First-principles data

unsupported (001) nanosheet comprising 6 cationic layers of orthorhombic Pca21-ZrO$_2$, c-axis polar slab, 1×2 periodicity, 2 × (OH⁻ on the positive, H⁺ on the negative face), 1 La_Zr plus 1 H_i per 53 Å² cell, dopants in the top cation layer of the P− surface | one-shot HSE06 on r²SCAN+rVV10 orbitals and geometries (remark: the same calculation in r2SCAN+rVV10 missed its lab check; includes a rearrangement of a face with the dopants in the middle) | ΔE$_{seg}$ referenced to the film's central layers (negative if exothermic) -1.939 eV per La